First-principles data

amorphous InGaZnO4 quenched at 270 K/ps, O atom (bonded to 1 In and 3 Zn; 3.93 Å from the defect) at interstitial H (charge -1; as a hydroxyl; nearest metals Ga at 2.3 Å, Ga at 2.3 Å, Zn at 2.4 Å, Zn at 2.5 Å and In at 3.2 Å) | HSE06 on r²SCAN geometries (remark: such values missed their lab check; a learned potential made the glass; metals trap two of the electrons, and in HSE06 such forms are almost never as stable as charge +1; includes a lasting rearrangement of the glass) | quadrupole coupling C_Q of ¹⁷O 2.70 MHz
bare W(110), MoCl5 adsorbed on a full inhibitor layer of benzotriazole (bound by benzotriazole → C6H5N3*; 2.0 per nm²), less one molecule per cell,, 1.48 nm² cell | transition-state theory on rev-vdW-DF2//r²SCAN+rVV10 (remark: not checked against measurements; with estimated vibrations) | Arrhenius activation energy of molecular desorption (400 °C) 6.12 eV | log10 of the rate constant of molecular desorption in s⁻¹ (250 °C) -40.3 | log10 of the rate constant of molecular desorption in s⁻¹ (400 °C) -27.1 | log10 of the rate constant of molecular desorption in s⁻¹ (550 °C) -18.8
monoclinic HfO2 (P21/c), N on O's site next to interstitial Cu, in its lowest form at each charge | DD-r²SCAN (remark: the supercell may bias an open shell's anisotropy; not checked against measurements) | lowest principal value of the elastic dipole (positive if it expands the crystal) (charge +1, Fermi level at the valence band top) 1.6 eV | middle principal value of the elastic dipole (positive if it expands the crystal) (charge +1, Fermi level at the valence band top) 9.5 eV | highest principal value of the elastic dipole (positive if it expands the crystal) (charge +1, Fermi level at the valence band top) 15.9 eV
4H-CSi, magnesium substituting for silicon next to a silicon monovacancy, 4H polytype, charge +1, spin 3/2, on the quasi-cubic site of Si and the quasi-cubic site of Si, about C1 symmetry, nucleus: C with 4 Si at 1.88 to 1.90 Å, 2.94 Å from the atom with the most spin | r²SCAN on HSE06 geometries (remark: a state with opposed spins is lower; the ground state is unsure) | net spin on the atom (in its Voronoi cell) 0.095 electrons
amorphous Si3N4 with surface densities of 4.3 NH2 and 4.3 NH per nm², reaction N-H* + Hf(NEtMe)4 → N-Hf(NEtMe)3* + HNEtMe (Hf(NEtMe)4 = tetrakis(ethylmethylamido)hafnium) at a full inhibitor layer of acetic acid (bound by AcOH + NH2* → C2H3O2* + NH3; 4.3 per nm²), less one molecule per cell,, 10 Pa gas pressure, 1.16 nm² cell | transition-state theory on ωB97M-V//r²SCAN+rVV10 (remark: not checked against measurements; crowded by its periodic images; its edge-sharing tetrahedra may be unusually reactive; one patch of a glass that a learned potential made; the slab has a lower form; with estimated vibrations) | Arrhenius activation energy of the reaction from the adsorbed state (250 °C) 1.34 eV | log10 of the rate constant of the reaction from the adsorbed state in s⁻¹ (250 °C) 0.1
amorphous Ga-Zn oxide (Ga:Zn = 1:5), Zn atom (neighbours O at 1.97, 1.98, 1.98 and 2.00 Å; nearest metal Zn at 2.79 Å; 3.03 Å from the defect) at interstitial H (charge 0; as H on metal; nearest metals Zn at 1.7 Å, Zn at 1.7 Å, Ga at 2.9 Å, Zn at 3.0 Å and Zn at 3.1 Å) | LAK on r²SCAN geometries (remark: a learned potential made the glass; the structure isn't a minimum in HSE06; this form is never the stable one in HSE06) | net s spin on the atom (in its PAW sphere) -0.002 electrons | net p spin on the atom (in its PAW sphere) -0.001 electrons | net d spin on the atom (in its PAW sphere) 0.007 electrons
gas-phase reaction CrBr → Cr + Br | PBE0-D3(BJ) | Cr-Br distance to the leaving ligand in the reactant 2.339 Å | total Wiberg-Mayer bond order to the leaving ligand 0.75 | relaxed force constant of the bond that breaks 166 N/m | Bader charge on the leaving ligand in the reactant -0.66 e | electronic dissociation energy to unrelaxed fragments 326 kJ/mol
ferroelectric LiNbO3 (R3c), S on O's site | DD-RSH-CAM (remark: a less sure level; an unsure finite-size correction) | transition level above valence band (+6/+2) 3.38 eV | transition level below conduction band (+6/+2) 2.91 eV